Calculated properties

At the DFT-PBEsol level, Pd2NiCo2Si10 in Immm shows a mean atomic volume of 13.8 Å3/atom.